First-principles data

With r²SCAN+SOC, we obtain for the (0 1 0) Mg2LaPt surface (Cmcm) (film thickness 5.2 Å) (remark: doubtful) a density of states within about 0.2 eV of the Fermi energy of 0.699 states/eV per atom. Calculations on alpha-elemental iron with PBEsol+SOC yield a density of states within about 0.2 eV of the Fermi energy of 0.949 states/eV per atom, a maximum spin magnetic moment on a single atom of 2.069 Bohr magnetons and a max. abs. orbital moment on a single atom of 0.044 Bohr magnetons. Measurements on Fe (Im-3m) find an ordered moment of 2.175 μB (α, for Fe, 300 K, spin moment). Calculations on Hf2Ta2NbC5 (I4/mmm) with HSE yield a density of states within about 0.2 eV of the Fermi energy of 0.247 states/eV per atom. Calculations on Y3NbRu4 (P4/mmm) with vdW-DF-cx yield a density of states within about 0.2 eV of the Fermi energy of 0.461 states/eV per atom. Calculations on the (100) surface of Sc2Co2Si (C2/c) (12.7 Å film) with GGA-PBEsol yield a density of states within about 0.2 eV of the Fermi energy of 0.919 states/eV per atom. With GGA-PBEsol, we obtain for the (1 0 0) PtNiGa surface (C2/m) (film thickness 12.0 Å) a density of states within about 0.2 eV of the Fermi energy of 0.636 states/eV per atom. Calculations on the (11-20) Ba4Rh2AuZn surface (P-6m2) (film thickness 4.5 Å) with GGA-PBEsol yield a density of states within about 0.2 eV of the Fermi energy of 0.965 states/eV per atom. With rev-vdW-DF2, we obtain for L10 VRh a density of states within about 0.2 eV of the Fermi energy of 1.095 states/eV per atom and a ⟨v_F⟩ of 4.407 10⁵ m/s. Calculations on V5CoPt4 (P4/mmm) with vdW-DF3-opt2 yield a density of states within about 0.2 eV of the Fermi energy of 0.867 states/eV per atom. Calculations on the (11-20) surface of Mg3Hf2 (R-3m) (6.3 Å film) with LDA yield a density of states within about 0.2 eV of the Fermi energy of 0.747 states/eV per atom. Calculations on NdCoSb2 (P4/nmm) with GGA-PBEsol yield a density of states within about 0.2 eV of the Fermi energy of 1.724 states/eV per atom and a maximum spin magnetic moment on a single atom of 3.038 Bohr magnetons. With vdW-DF3-opt1, we obtain for the (10-10) Y2SnC surface (P63/mmc) (film thickness 15.5 Å) a density of states within about 0.2 eV of the Fermi energy of 0.441 states/eV per atom. Calculations on the (1 1 0) TaMo10 surface (C2/m) (film thickness 12.4 Å) with HSE yield a density of states within about 0.2 eV of the Fermi energy of 0.524 states/eV per atom. Calculations on the (110) surface of MgRuNiAl (F-43m) (4.2 Å film) with r²SCAN+rVV10 yield a density of states within about 0.2 eV of the Fermi energy of 1.203 states/eV per atom. With HSE, we obtain for the (10-10) La4AsTe3 surface (R-3m) (film thickness 5.1 Å) a density of states within about 0.2 eV of the Fermi energy of 0.362 states/eV per atom. Calculations on the (0 0 1) surface of nickel (Ni) (film thickness 12.1 Å) with GGA-PBEsol yield a density of states within about 0.2 eV of the Fermi energy of 1.686 states/eV per atom, a near-E_F spin polarization of -79.09 % and a maximum spin magnetic moment on a single atom of 0.722 Bohr magnetons. Calculations on the (1 0 0) Zr6PdIn surface (I4/mmm) (film thickness 4.4 Å) with WC yield a density of states within about 0.2 eV of the Fermi energy of 1.276 states/eV per atom. Calculations on Pd5CuIn4 (P4/mmm) with SOGGA yield a density of states within about 0.2 eV of the Fermi energy of 0.381 states/eV per atom. With r²SCAN, we obtain for the (0 0 1) Pt5P2 surface (C2/c) (film thickness 7.3 Å) a density of states within about 0.2 eV of the Fermi energy of 0.515 states/eV per atom. With r²SCAN, we obtain for trivanadium tetrasulfide (V3S4) (C2/m) (remark: not the ground state) a density of states within about 0.2 eV of the Fermi energy of 0.257 states/eV per atom, a near-E_F spin polarization of 28.64 % and a maximum spin magnetic moment on a single atom of 1.879 Bohr magnetons. Calculations on BaMgAu (P-62m) with HSE yield a density of states within about 0.2 eV of the Fermi energy of 0.665 states/eV per atom. Calculations on the (1 0 0) SrPtAuSn2 surface (P4/nmm) (film thickness 7.0 Å) with TASK (remark: doubtful) yield a density of states within about 0.2 eV of the Fermi energy of 0.420 states/eV per atom. Calculations on the (11-20) BaPtGa2 surface (R-3m) (film thickness 6.4 Å) with HISS+SOC (remark: doubtful) yield a density of states within about 0.2 eV of the Fermi energy of 0.729 states/eV per atom. Calculations on the (1 0 0) ZrTaC2 surface (P4/nmm) (film thickness 6.4 Å) with HSE (remark: doubtful) yield a density of states within about 0.2 eV of the Fermi energy of 0.425 states/eV per atom. With r²SCAN, we obtain for the (0 0 1) ScNbP surface (Pnma) (film thickness 12.3 Å) a density of states within about 0.2 eV of the Fermi energy of 0.530 states/eV per atom. With TASK, we obtain for the (0 0 1) TaIrSi surface (Pnma) (film thickness 10.9 Å) a density of states within about 0.2 eV of the Fermi energy of 0.547 states/eV per atom. With HISS+SOC, we obtain for the (11-20) CaTaN2 surface (R-3m) (film thickness 9.4 Å) a density of states within about 0.2 eV of the Fermi energy of 0.095 states/eV per atom. With GGA-PBEsol, we obtain for the (1 1 0) MgRh2Al surface (P4/mmm) (film thickness 6.4 Å) (remark: doubtful) a density of states within about 0.2 eV of the Fermi energy of 0.610 states/eV per atom. Calculations on the (1 1 0) Ni3Cu surface (P4/mmm) (film thickness 3.5 Å) with r²SCAN+rVV10 yield a density of states within about 0.2 eV of the Fermi energy of 1.179 states/eV per atom, a near-E_F spin polarization of -70.50 % and a maximum spin magnetic moment on a single atom of 0.862 Bohr magnetons. With LDA, we obtain for the (110) surface of IrNi3CuAl5 (P4mm) (6.2 Å film) a density of states within about 0.2 eV of the Fermi energy of 0.466 states/eV per atom. Calculations on TiTaNb2C3 (R3m) with HSE yield a density of states within about 0.2 eV of the Fermi energy of 0.379 states/eV per atom. Calculations on the (1 1 0) Zr2CoNiSb2 surface (I-42d) (film thickness 8.5 Å) with LDA yield a density of states within about 0.2 eV of the Fermi energy of 0.545 states/eV per atom.